{"formula": "HF₂⁻-mediated Si–O bond scission in the SiO₂ model cluster SiF₃-OSiF₃ in water", "case": "microsolvated by 3 extra waters, 1 mol/L etchant, associative route", "xc": "r2SCAN-D4/SMD//B3LYP-D4", "remark": "this method missed its lab check", "Gibbs energy of the fourth transition state relative to the separated reactants (Si-F forms and H transfer, 25 °C) [kJ/mol]": -36.7, "Gibbs energy of the fourth intermediate relative to the separated reactants (adduct, 25 °C) [kJ/mol]": -65.4, "Gibbs energy of the fifth transition state relative to the separated reactants (Si-O breaks and H transfer, 25 °C) [kJ/mol]": -50.0, "Gibbs energy of the product complex relative to the separated reactants (25 °C) [kJ/mol]": -72.9}
{"formula": "Ge–O scission in SiGe oxide by F⁻(aq) (cluster model: GeF₃-OSiH₃)", "case": "microsolvated by 3 extra waters, 1 mol/L etchant, associative route", "xc": "ωB97M-V/C-PCM//B3LYP-D4", "remark": "this method missed its lab check", "Gibbs energy of the fourth transition state relative to the separated reactants (Ge-O breaks, 25 °C) [kJ/mol]": -54.8, "Gibbs energy of the product complex relative to the separated reactants (25 °C) [kJ/mol]": -80.4}
{"formula": "aqueous GeF₃-OGe(OH)₃ + H₃PO₄ reaction (Ge–O cleavage, GeO₂ cluster model)", "case": "microsolvated by 3 extra waters, 1 mol/L etchant, associative route", "xc": "ωB97M-V/SMD//B3LYP-D4", "remark": "this method missed its lab check", "Gibbs energy of the fourth transition state relative to the separated reactants (Ge-O breaks, 25 °C) [kJ/mol]": -10.5, "Gibbs energy of the product complex relative to the separated reactants (25 °C) [kJ/mol]": -53.4}
{"formula": "Si–N bond cleavage by F⁻ in the silicon nitride cluster model Si(NH₂)(OH)₂-NHSiH₃ in aqueous solution", "case": "microsolvated by 3 extra waters, 1 mol/L etchant, associative route", "xc": "ωB97M-V/SMD//B3LYP-D4", "remark": "this method missed its lab check; in ωB97M-V/SMD it lies below a neighboring minimum, so is no barrier from that side", "Gibbs energy of the fourth transition state relative to the separated reactants (Si-N breaks, 25 °C) [kJ/mol]": 43.2}